First-principles data

compound  symmetry  case  functional  remark  result
ScAlN<sub>2</sub>(110) surface  P4/mmm  8.6 Å film  PBE  -  specific surface energy 0.95 J/m²
FeRu(110) surface  P4/mmm  7.3 Å film  LDA  doubtful  computed E<sub>gap</sub> 0.00 eV
Co<sub>2</sub>NiSi<sub>6</sub>(11-20) surface  P-3m1  7.5 Å film  PBEsol  -  electronic density of states near the Fermi level (within about 0.2 eV) 0.515 states/eV per atom
Y<sub>2</sub>Sc<sub>2</sub>InN<sub>5</sub>  R-3m  selenium at the nitrogen position (next to 6 Sc), 6.67% Se  r2SCAN  -  unit-cell edge length a 3.390 Å; c lattice constant 40.78 Å; ⟨d⟩ from the doped site to its 6 NNs 2.581 Å; volume change per atom 4.384 %